Crystal, Symmetry, Case, Method, Remark, Result
lead hafnium oxide PbHfO3, No. 99, -, rev-vdW-DF2, -, hole mass (harmonic mean over directions) 0.577 m_e
bismuth scandium aluminum oxide Bi2ScAlO6, No. 123, -, revPBE, -, hole mass (harmonic mean over directions) 1.571 m_e
ordered LiTa0.5Nb0.5O3, No. 5, +0.5% uniaxial strain along [010], WC, doubtful, hole mass (harmonic mean over directions) 1.462 m_e
Ag2CO3, No. 194, -, PBE+D3(BJ), doubtful, hole mass (harmonic mean over directions) 1.527 m_e
barium zirconium titanium oxide Ba3ZrTi2O9, No. 35, "+1.6% biaxial strain in the (100) plane, other dimensions held", PBEsol, doubtful, hole mass (harmonic mean over directions) 1.260 m_e
CSi9, No. 82, -, r²SCAN, -, hole mass (harmonic mean over directions) 0.339 m_e
ZrGeSi2O8, Pm, -, PBEsol, -, hole mass (harmonic mean over directions) 1.653 m_e; shear modulus (Hill average) 142.6 GPa; Young's modulus (Hill average) 359.1 GPa
Ba2TiSnO6, Pmm2, +1.6% uniaxial strain along [001], r²SCAN, doubtful, hole mass (harmonic mean over directions) 1.180 m_e
ordered Sn0.75Si0.25O2, No. 10, at 10 GPa, PBEsol, -, hole mass (harmonic mean over directions) 1.495 m_e
LiCO2, No. 14, -, GLLB-SC, -, hole mass (harmonic mean over directions) 1.989 m_e
ordered Tl3Si0.5Ge0.5F7, No. 65, at 4.5 GPa, LAK, -, hole mass (harmonic mean over directions) 1.089 m_e
yttrium aluminum gallium nitride YAlGa2N4, No. 82, +1.6% uniaxial strain along [001], optB88-vdW, -, hole mass (harmonic mean over directions) 1.823 m_e
lithium aluminum bromide LiAlBr4, No. 115, -, PBE+D3(BJ), doubtful, hole mass (harmonic mean over directions) 0.575 m_e
LaY2AlO6, P3m1, -, PBE, doubtful, hole mass (harmonic mean over directions) 7.912 m_e
Cd2Zn3SeTe4, R3m, -1.6% uniaxial strain along [1-100], LDA, -, hole mass (harmonic mean over directions) 0.199 m_e
Na3Cr3GeO8, No. 10, -1% uniaxial strain along [010], PBEsol, -, "hole mass (harmonic mean over directions) 3.094 m_e; largest spin moment on one atom 2.722 μB; energy relative to the unstrained cell 1.036 meV/atom; uniaxial stress, positive in tension -2.861 GPa"
ordered InSbS1.5TeSe0.5, -, 2D form, AM05, -, hole mass (harmonic mean over directions) 0.509 m_e
KInP2S7, No. 5, +3% biaxial strain in the (010) plane, RPBE+D3, -, hole mass (harmonic mean over directions) 1.290 m_e
lanthanum lutetium aluminum oxide LaLuAl2O6, No. 123, -, PBE, doubtful, hole mass (harmonic mean over directions) 0.879 m_e
In2GeSiO7, No. 8, -2.25% biaxial strain in the (001) plane, LDA, -, hole mass (harmonic mean over directions) 1.944 m_e
hexagonal BN, -, at 1.5 GPa, PBE, doubtful, hole mass (harmonic mean over directions) 0.919 m_e
molybdenum telluride MoTe2, -, "2D form, -1% biaxial strain in its plane", PBE, -, "hole mass (harmonic mean over directions) 0.701 m_e; energy relative to the unstrained cell 2.520 meV/atom; mean in-plane stress, positive in tension -1.052 N/m"
ordered Ga0.75Al0.25As, No. 8, -, PBEsol, -, hole mass (harmonic mean over directions) 0.129 m_e
cubic BaTiO3, No. 221, -, PBEsol, doubtful, hole mass (harmonic mean over directions) 1.125 m_e
ordered Ba0.5Sr0.5Zr0.5Ti0.5O3, No. 25, -0.75% uniaxial strain along [001], vdW-DF-C09, doubtful, hole mass (harmonic mean over directions) 1.197 m_e
elpasolite Cs2KInF6, -, +1.5% shear strain between [110] and [001], LDA, "doubtful: the k-points may have missed a band edge, or a crossing of bands", hole mass (harmonic mean over directions) 1.971 m_e
InGe2SbSe5, P3m1, -, LDA, -, hole mass (harmonic mean over directions) 0.357 m_e
ordered Mg0.25Cd0.25Zn0.5O, No. 6, +3% shear strain between [100] and [010], r2SCAN+D3(BJ), -, hole mass (harmonic mean over directions) 0.720 m_e
gallium aluminum phosphide GaAl2P3, No. 9, -, LDA, -, hole mass (harmonic mean over directions) 0.288 m_e
yttrium gallium nitride YGa2N3, No. 11, -, PBE, -, hole mass (harmonic mean over directions) 0.863 m_e
yttrium indium gallium oxide YInGa2O6, No. 146, -, r²SCAN, doubtful, hole mass (harmonic mean over directions) 2.734 m_e
Ga4InN5, Immm, -, PBEsol, -, hole mass (harmonic mean over directions) 0.603 m_e